MgPt$_{2}$Si$_{2}$ (C2/m) / r²SCAN / average Bader volume per Mg atom: 6.4 Å³ / average Bader volume per Pt atom: 24.6 Å³ / average Bader volume per Si atom: 13.4 Å³
CrCs$_{2}$F$_{6}$Tl (Fm-3m) / r2SCAN+U / average Bader volume per Cs atom: 34.4 Å³ / average Bader volume per Tl atom: 26.3 Å³ / average Bader volume per Cr atom: 7.5 Å³ / average Bader volume per F atom: 15.1 Å³
Mo$_{4}$Rh$_{5}$Zn (P4/mmm) / r²SCAN / average Bader volume per Mo atom: 13.4 Å³ / average Bader volume per Rh atom: 15.7 Å³ / average Bader volume per Zn atom: 11.0 Å³
Ni19Ge12 (C2) / r²SCAN / average Bader volume per Ni atom: 11.2 Å³ / average Bader volume per Ge atom: 14.2 Å³
CaCl$_{4}$Cu (P2$_{1}$/c) / r2SCAN+U+rVV10 / average Bader volume per Ca atom: 13.3 Å³ / average Bader volume per Cu atom: 11.2 Å³ / average Bader volume per Cl atom: 29.9 Å³
AgBa$_{2}$In$_{3}$ (Cm) / r²SCAN / average Bader volume per Ba atom: 29.8 Å³ / average Bader volume per Ag atom: 30.3 Å³ / average Bader volume per In atom: 33.5 Å³
Cl$_{6}$Hg$_{3}$Te$_{2}$U (P2$_{1}$/c) / r2SCAN+rVV10 / average Bader volume per Hg atom: 26.6 Å³ / average Bader volume per U atom: 18.9 Å³ / average Bader volume per Te atom: 35.4 Å³ / average Bader volume per Cl atom: 31.8 Å³
NbPdRhRu (Pmmm) / r²SCAN / average Bader volume per Nb atom: 12.2 Å³ / average Bader volume per Ru atom: 15.6 Å³ / average Bader volume per Rh atom: 15.6 Å³ / average Bader volume per Pd atom: 15.3 Å³
Ba$_{2}$Ge$_{6}$Pd (P-3m1) / r²SCAN / average Bader volume per Ba atom: 27.1 Å³ / average Bader volume per Pd atom: 20.5 Å³ / average Bader volume per Ge atom: 24.0 Å³
CHfZr (P3m1) / r²SCAN / average Bader volume per Hf atom: 19.3 Å³ / average Bader volume per Zr atom: 17.2 Å³ / average Bader volume per C atom: 14.4 Å³
AlF$_{6}$MgRb (Imma) / r²SCAN / average Bader volume per Rb atom: 28.7 Å³ / average Bader volume per Mg atom: 4.4 Å³ / average Bader volume per Al atom: 3.0 Å³ / average Bader volume per F atom: 14.6 Å³
CsNaThO3 (P21/m) / r²SCAN / average Bader volume per Cs atom: 35.8 Å³ / average Bader volume per Na atom: 9.4 Å³ / average Bader volume per Th atom: 19.5 Å³ / average Bader volume per O atom: 18.9 Å³
AgAl$_{2}$LaPt (P4/nmm) / r²SCAN / average Bader volume per La atom: 22.2 Å³ / average Bader volume per Pt atom: 34.7 Å³ / average Bader volume per Ag atom: 25.4 Å³ / average Bader volume per Al atom: 9.9 Å³
As$_{2}$O$_{6}$S (P2$_{1}$2$_{1}$2) / r2SCAN+rVV10 / average Bader volume per As atom: 16.0 Å³ / average Bader volume per S atom: 3.6 Å³ / average Bader volume per O atom: 14.9 Å³
AuInSb$_{2}$ (P2/m) / r2SCAN+rVV10 / average Bader volume per Au atom: 25.4 Å³ / average Bader volume per In atom: 23.9 Å³ / average Bader volume per Sb atom: 27.3 Å³
B$_{2}$H$_{10}$LiN$_{2}$Na (P-1) / r2SCAN+rVV10 / average Bader volume per Na atom: 9.2 Å³ / average Bader volume per Li atom: 3.2 Å³ / average Bader volume per B atom: 2.9 Å³ / average Bader volume per N atom: 16.2 Å³ / average Bader volume per H atom: 8.2 Å³